Simulation summary

Calculations on rhombohedral TiNbC (titanium niobium carbide) [R3m, No. 160] with HSE06 yield a lowest optical phonon frequency at Γ (imaginary shown as negative) of 218.5 cm-1.
With rVV10, we obtain for HfPtS4 [P-3m1] a lowest optical phonon frequency at Γ (imaginary shown as negative) of 27.72 cm-1.
Calculations on trigonal VTi2SiC4 [P3m1, No. 156] (under uniaxial strain of -1.5% in the [11-20] direction, other dimensions fixed) with PBEsol yield a lowest optical phonon frequency at Γ (imaginary shown as negative) of 77.95 cm-1.
With r²SCAN, we obtain for tetragonal nickel monosilicide [P4/nmm, No. 129] a lowest optical phonon frequency at Γ (imaginary shown as negative) of 196.1 cm-1.
With LDA, we obtain for tetragonal FrNa2AsO4 [I-42m, No. 121] a lowest optical phonon frequency at Γ (imaginary shown as negative) of 75.34 cm-1.
Calculations on rhombohedral Ra2AsI [R-3m, No. 166] (ε_[11-20] = -2%, uniaxial) with r²SCAN yield a lowest optical phonon frequency at Γ (imaginary shown as negative) of 49.15 cm-1, an ε∞ (isotropic average) of 5.327 and a directionally averaged long-wavelength refractive index of 2.308.
Calculations on γ′-trinickel aluminide [Pm-3m, No. 221] with SOGGA yield a lowest optical phonon frequency at Γ (imaginary shown as negative) of 220.1 cm-1.
With GAM, we obtain for tetragonal silver indium selenide (under uniaxial strain of -4.5% in the [110] direction, other dimensions fixed) a lowest optical phonon frequency at Γ (imaginary shown as negative) of 26.60 cm-1.
With rVV10, we obtain for rock-salt CdS [Fm-3m] (+1% biaxial strain in the (110) plane) a lowest optical phonon frequency at Γ (imaginary shown as negative) of 103.2 cm-1.
With r²SCAN, we obtain for tetragonal Hf-Zr-Cu compound HfZr4Cu [P4/mmm, No. 123] (lattice fixed to that of HfZr4Ag) a lowest optical phonon frequency at Γ (imaginary shown as negative) of 61.19 cm-1.
Calculations on tetragonal Pt4Si (platinum silicide) [I4/m, No. 87] with PBEsol yield a lowest optical phonon frequency at Γ (imaginary shown as negative) of -142.2 cm-1.
Calculations on trigonal Sc3C2 (scandium carbide) [P-3m1, No. 164] with HSE06 yield a lowest optical phonon frequency at Γ (imaginary shown as negative) of 133.4 cm-1.
Calculations on orthorhombic Mg2ZnCdHf2O8 [Imm2, No. 44] (lattice fixed to that of Mg2ZnCdPt2O8) with r²SCAN yield a lowest optical phonon frequency at Γ (imaginary shown as negative) of 69.67 cm-1.
With PET-OMAD-S (machine-learned potential), we obtain for orthorhombic W-Pt compound WPt2 [Immm, No. 71] (ε_[100] = -1.5%, uniaxial) a lowest optical phonon frequency at Γ (imaginary shown as negative) of 108.2 cm-1.
With AM05, we obtain for LuRh2PtB [P4/mmm] a lowest optical phonon frequency at Γ (imaginary shown as negative) of 84.79 cm-1.
With r²SCAN, we obtain for trigonal LaAgCdSb2 (lanthanum silver cadmium antimonide) [P3m1, No. 156] (shear strain of +3% between the [11-20] and [1-100] directions) a lowest optical phonon frequency at Γ (imaginary shown as negative) of 42.05 cm-1.